crystal & symmetry & method & unscreened plasma frequency [eV] & root-mean-square Fermi velocity [×10⁵ m/s] & figure of merit ρ_0λ [×10⁻¹⁶ Ω m²] & lowest plasma frequency ω_p [eV] & largest intraband plasma frequency [eV] & ρλ along the most favorable axis [×10⁻¹⁶ Ω m²] \\
\hline
LaPdAu2 & Cmcm & DFT-r2SCAN & 3.85 & 5.97 & 20.8 & 2.91 & 4.33 & 17.3 \\
trigonal La3P2Te & P-3m1, #164 & r2SCAN+rVV10 & 3.01 & 6.27 & 34.3 & 1.66 & 3.50 & 25.6 \\
monoclinic RhIr2Sn4 & C2/m, #12 & DFT-r2SCAN & 4.13 & 5.98 & 18.1 & 2.78 & 5.57 & 10.5 \\
FrPtSb & P21/c & r2SCAN+rVV10 & 1.31 & 2.92 & 92.0 & 0.80 & 1.54 & 71.2 \\
monoclinic Fe4Rh2Pd2Pt & C2/m, #12 & DFT-r2SCAN & 4.74 & 4.42 & 12.9 & 4.16 & 5.32 & 9.33 \\
monoclinic In3Sn4Te8 & C2/m, #12 & r2SCAN+rVV10 & 2.78 & 5.00 & 35.4 & 2.50 & 2.99 & 31.2 \\
tetragonal Ru5AlGe4 & P4/mmm, #123 & DFT-r2SCAN & 5.79 & 9.08 & 13.7 & 4.70 & 6.27 & 11.9 \\
orthorhombic Sr3Bi5 & Fdd2, #43 & r2SCAN+rVV10 & 2.39 & 3.87 & 37.6 & 1.76 & 2.65 & 31.8 \\
C11b Zr2Pd & - & DFT-r2SCAN & 4.63 & 5.23 & 12.6 & 4.39 & 4.75 & 12.1 \\
monoclinic Mn3Zn7 & C2/m, #12 & DFT-r2SCAN & 6.36 & 7.29 & 11.1 & 5.82 & 6.71 & 9.70 \\
AgCoMnCl6 & P-31c & r2SCAN+U & 0.93 & 1.60 & 96.7 & 0.87 & 1.04 & 78.2 \\
LaPd6Sn & P4/mmm & DFT-r2SCAN & 3.60 & 5.98 & 24.0 & 3.54 & 3.63 & 23.2 \\
Nb4C2SbAs & P-6m2 & DFT-r2SCAN & 4.53 & 4.97 & 13.5 & 4.45 & 4.70 & 13.1 \\
rhombohedral SrNiCuIn & R3m, #160 & DFT-r2SCAN & 5.33 & 6.93 & 12.6 & 3.05 & 6.16 & 9.74 \\
orthorhombic ScHf2Zn2 & Cmcm, #63 & DFT-r2SCAN & 2.38 & 2.71 & 26.4 & 1.21 & 3.22 & 15.7 \\
orthorhombic FeIr2 & Cmcm, #63 & DFT-r2SCAN & 4.35 & 3.38 & 10.0 & 2.86 & 6.23 & 5.66 \\